Calculated properties

Within rev-vdW-DF2 with HSE06 band edges, the chlorine interstitial in wurtzite InN (chemical potentials referenced to the elemental phases) (remark: an unsure finite-size correction; a lower state may be missing; not checked against measurements) is found to have a formation energy for EF in the middle of the band gap of 2.23 eV and a most stable charge state with the Fermi level at midgap of 1 e. Interstitial Zn in tetragonal PbTiO3 (P4mm) (with the pure elements as reservoirs) was studied in HSE (remark: a lower state may be missing; not checked against measurements), where its formation energy for EF in the middle of the band gap equals 1.10 eV, its most stable charge state with the Fermi level at midgap equals 2 e, its charge-state +2 formation energy (EF at the VB maximum) equals -2.05 eV and its charge-state +1 formation energy (EF at the VB maximum) equals 0.64 eV. The lithium interstitial in t-HfO2 (chemical potentials referenced to the elemental phases) was studied in rev-vdW-DF2 with HSE06 band edges (remark: a lower state may be missing; not checked against measurements), where its formation energy for EF in the middle of the band gap equals -0.45 eV and its most stable charge state with the Fermi level at midgap equals 1 e. Within r2SCAN with HSE06 band edges, the lithium interstitial in rutile MgF2 (chemical potentials referenced to the elemental phases) (remark: a lower state may be missing; not checked against measurements) is found to have a formation energy for EF in the middle of the band gap of -1.99 eV and a most stable charge state with the Fermi level at midgap of 1 e. The ruthenium interstitial in tetragonal SnO (chemical potentials referenced to the elemental phases) was studied in HSE (remark: an unsure finite-size correction; a lower state may be missing; a hybrid suits this metal reservoir poorly; not checked against measurements), where its formation energy for EF in the middle of the band gap equals 2.92 eV, its most stable charge state with the Fermi level at midgap equals 1 e, its charge-state +2 formation energy (EF at the VB maximum) equals 2.59 eV, its charge-state +1 formation energy (EF at the VB maximum) equals 2.75 eV and its charge-state 0 formation energy (EF at the VB maximum) equals 3.05 eV. Within rev-vdW-DF2 with HSE06 band edges, tin substituting for arsenic in monoclinic As2Se3 (C2/m) (Wyckoff position 4i, 6-fold coordinated by Se at 2.68 Å on average, Δμi = 0 for all elements (elemental references)) (remark: not checked against measurements) is found to have a formation energy for EF in the middle of the band gap of -0.39 eV and a most stable charge state with the Fermi level at midgap of 1 e. P on Si's site in GeSi3 (P-4m2) (an ordered alloy, on the 1c site with 4 Si neighbours at a mean 2.36 Å, with the pure elements as reservoirs) was studied in r2SCAN with HSE06 band edges (remark: not checked against measurements), where its formation energy for EF in the middle of the band gap equals -0.04 eV and its most stable charge state with the Fermi level at midgap equals 1 e. Within rev-vdW-DF2 with HSE06 band edges, a substitutional antimony atom in cubic C (Fd-3m) (chemical potentials referenced to the elemental phases) (remark: not converged with the cell's size; not checked against measurements) is found to have a formation energy for EF in the middle of the band gap of 14.98 eV and a most stable charge state with the Fermi level at midgap of 1 e. Copper substituting for zirconium in polar orthorhombic ZrO2 (chemical potentials referenced to the elemental phases) was studied in r2SCAN with HSE06 band edges (remark: not checked against measurements), where its formation energy for EF in the middle of the band gap equals 9.44 eV and its most stable charge state with the Fermi level at midgap equals -2 e. The carbon interstitial in monoclinic GaAl7N8 (Cm) (chemically ordered alloy, elemental reservoirs (Δμi = 0 for all species)) was studied in r2SCAN with HSE06 band edges (remark: a lower state may be missing; not checked against measurements), where its formation energy for EF in the middle of the band gap equals 6.34 eV and its most stable charge state with the Fermi level at midgap equals 1 e. Chlorine substituting for oxygen in monoclinic WO3 (P2_1/c) (Wyckoff site 4e with 2 W neighbors at an average distance of 1.97 Å, chemical potentials set to those of the pure elements) was studied in HSE (remark: not checked against measurements), where its formation energy for EF in the middle of the band gap equals 1.15 eV, its most stable charge state with the Fermi level at midgap equals 1 e and its charge-state +1 formation energy (EF at the VB maximum) equals -0.41 eV. Within HSE, scandium substituting for carbon in 3C-SiC (F-43m) (chemical potentials referenced to the elemental phases) (remark: a hybrid suits this metal reservoir poorly; not checked against measurements) is found to have a formation energy for EF in the middle of the band gap of 7.37 eV, a most stable charge state with the Fermi level at midgap of 1 e, a charge-state +4 formation energy (EF at the VB maximum) of 4.50 eV, a charge-state +3 formation energy (EF at the VB maximum) of 4.60 eV, a charge-state +2 formation energy (EF at the VB maximum) of 5.26 eV and a charge-state +1 formation energy (EF at the VB maximum) of 6.25 eV. Tungsten substituting for aluminum in monoclinic Al7BN8 (Cm) (ordered alloy, 4-fold N-coordinated 4b site, mean host bond length 1.90 Å, pure-element chemical potentials) was studied in rev-vdW-DF2 with HSE06 band edges (remark: not checked against measurements), where its formation energy for EF in the middle of the band gap equals 4.88 eV and its most stable charge state with the Fermi level at midgap equals 2 e. P on Ga's site in ZnInGaO4 (R3m) (with the pure elements as reservoirs) was studied in rev-vdW-DF2 with HSE06 band edges (remark: not checked against measurements), where its formation energy for EF in the middle of the band gap equals -0.78 eV and its most stable charge state with the Fermi level at midgap equals 2 e. Within rev-vdW-DF2 with HSE06 band edges, selenium substituting for nitrogen in beta-Si3N4 (at the 2c position, 3 × Si at ⟨d⟩ = 1.73 Å, Δμ = 0 for every species exchanged, relative to its elemental phase) (remark: not converged with the cell's size; not checked against measurements) is found to have a formation energy for EF in the middle of the band gap of 6.15 eV and a most stable charge state with the Fermi level at midgap of 1 e. Within r2SCAN with HSE06 band edges, erbium substituting for silicon in zinc-blende GeSi (F-43m) (chemical potentials referenced to the elemental phases) (remark: the guest's 4f shell is frozen; not checked against measurements) is found to have a formation energy for EF in the middle of the band gap of 1.77 eV and a most stable charge state with the Fermi level at midgap of -1 e. Within rev-vdW-DF2 with HSE06 band edges, beryllium substituting for indium in monoclinic InAl7N8 (Cm) (chemically ordered alloy, elemental reservoirs (Δμi = 0 for all species)) (remark: not checked against measurements) is found to have a formation energy for EF in the middle of the band gap of -2.04 eV and a most stable charge state with the Fermi level at midgap of -1 e. Ruthenium substituting for aluminum in monoclinic ScAl7N8 (Cm) (chemically ordered alloy, 2a site, 4 N neighbors, mean bond length 1.91 Å, elemental reservoirs) was studied in rev-vdW-DF2 with HSE06 band edges (remark: not checked against measurements), where its formation energy for EF in the middle of the band gap equals 6.10 eV and its most stable charge state with the Fermi level at midgap equals 1 e. Antimony substituting for tin in tetragonal Zn2SnO4 (P4_122) (chemical potentials referenced to the elemental phases) was studied in rev-vdW-DF2 with HSE06 band edges (remark: not checked against measurements), where its formation energy for EF in the middle of the band gap equals -0.02 eV and its most stable charge state with the Fermi level at midgap equals 1 e. Phosphorus substituting for oxygen in rock-salt MgO (chemical potentials referenced to the elemental phases) was studied in r2SCAN with HSE06 band edges (remark: not checked against measurements), where its formation energy for EF in the middle of the band gap equals 10.37 eV and its most stable charge state with the Fermi level at midgap equals 0.00 e. Hf on Pb's site in Pb2ZrTiO6 (R3m) (on the 3a site with 9 O neighbours at a mean 2.77 Å, with the pure elements as reservoirs) was studied in r2SCAN with HSE06 band edges (remark: a lower state may be missing; not checked against measurements), where its formation energy for EF in the middle of the band gap equals -4.67 eV and its most stable charge state with the Fermi level at midgap equals 2 e. The silicon interstitial in anatase (TiO2) (chemical potentials referenced to the elemental phases) was studied in HSE (remark: a lower state may be missing; not checked against measurements), where its formation energy for EF in the middle of the band gap equals -7.90 eV, its most stable charge state with the Fermi level at midgap equals 4 e and its charge-state +4 formation energy (EF at the VB maximum) equals -15.27 eV. Titanium substituting for molybdenum in 3R-MoS2 (chemical potentials referenced to the elemental phases) was studied in r2SCAN+rVV10 with HSE06 band edges (remark: not checked against measurements), where its formation energy for EF in the middle of the band gap equals -0.99 eV and its most stable charge state with the Fermi level at midgap equals -1 e. Interstitial Ru in ZnTe (F-43m) (in the growth that favours it most, with chemical potentials relative to the elements of 0 eV for Ru) was studied in r2SCAN+rVV10 with HSE06 band edges (remark: a lower state may be missing; not checked against measurements), where its formation energy for EF in the middle of the band gap equals 2.93 eV. Within rev-vdW-DF2 with HSE06 band edges, fluorine substituting for oxygen in triclinic HfZrO4 (P-1) (chemically ordered alloy, 2i lattice site, neighbour shell of 1 Hf, 2 Zr and 1 O with mean radius 2.20 Å, atoms exchanged with the pure elemental phases) (remark: not checked against measurements) is found to have a formation energy for EF in the middle of the band gap of -0.79 eV and a most stable charge state with the Fermi level at midgap of 1 e. Within r2SCAN+rVV10 with HSE06 band edges, silicon substituting for selenium in α-GeSe (chemical potentials referenced to the elemental phases) (remark: not checked against measurements) is found to have a formation energy for EF in the middle of the band gap of 2.24 eV and a most stable charge state with the Fermi level at midgap of -2 e. Within HSE, the silver interstitial in CuAu-ordered GaAlAs2 (chemically ordered alloy, elemental reservoirs (Δμi = 0 for all species)) (remark: a lower state may be missing; not checked against measurements) is found to have a formation energy for EF in the middle of the band gap of 1.97 eV, a most stable charge state with the Fermi level at midgap of 1 e and a charge-state +1 formation energy (EF at the VB maximum) of 1.05 eV. Interstitial Zn in Ta3N5 (Cmcm) (with the pure elements as reservoirs) was studied in r2SCAN with HSE06 band edges (remark: a lower state may be missing; not checked against measurements), where its formation energy for EF in the middle of the band gap equals -0.21 eV and its most stable charge state with the Fermi level at midgap equals 2 e. Silicon substituting for niobium in ζ-Nb2O5 (chemical potentials referenced to the elemental phases) was studied in HSE (remark: a hybrid suits this metal reservoir poorly; not checked against measurements), where its formation energy for EF in the middle of the band gap equals 3.08 eV, its most stable charge state with the Fermi level at midgap equals -1 e, its charge-state +3 formation energy (EF at the VB maximum) equals -1.97 eV and its charge-state -1 formation energy (EF at the VB maximum) equals 5.17 eV. Mn on W's site in 2H-WSe2 (P63/mmc) (with the pure elements as reservoirs) was studied in rev-vdW-DF2 with HSE06 band edges (remark: not checked against measurements), where its formation energy for EF in the middle of the band gap equals 1.08 eV and its most stable charge state with the Fermi level at midgap equals 0.00 e. Within r2SCAN with HSE06 band edges, copper substituting for silicon in α-quartz SiO2 (P3_221) (chemical potentials referenced to the elemental phases) (remark: not checked against measurements) is found to have a formation energy for EF in the middle of the band gap of 9.33 eV and a most stable charge state with the Fermi level at midgap of -1 e. Carbon substituting for tin in rutile SnO2 (P4_2/mnm) (chemical potentials referenced to the elemental phases) was studied in r2SCAN with HSE06 band edges (remark: not checked against measurements), where its formation energy for EF in the middle of the band gap equals 5.77 eV and its most stable charge state with the Fermi level at midgap equals 0.00 e.